Simulation summary

[DFT-HSE06] MnPt5 (space group P4/mmm) (remark: not the ground state): computed band gap = 0.00 eV
[DFT-HSE06] CaZrP2O8 (space group C2/m): computed band gap = 5.50 eV
[evGW0@r²SCAN] ordered Mg0.5Cd0.5Te0.5S0.5 (space group Pm), sheared by +3.6% between the [001] and [010] axes: computed band gap = 2.34 eV
[DFT-PBEsol] beta-B2O3 (space group Cmc21): computed band gap = 8.41 eV; vs expt.: B2O3 (amorphous): optical gap 7.2 eV (UV absorption edge)
[N12-SX] Mg2Pt (space group I4/mcm): computed band gap = 0.00 eV
[LAK] Li4GaBr5 (space group I4/m): computed band gap = 3.22 eV
[DFT-HSE06] L12 NbRu3, biaxial ε_∥ = -2.4%, (111) plane: computed band gap = 0.00 eV; vs expt.: unstrained NbRu3 (phase not stated): band gap 0 eV (a metal, no gap)
[PBEsol+D3(BJ)] Au3CuAg2 (space group C2/m), ε_[010] = +3%, uniaxial: computed band gap = 0.00 eV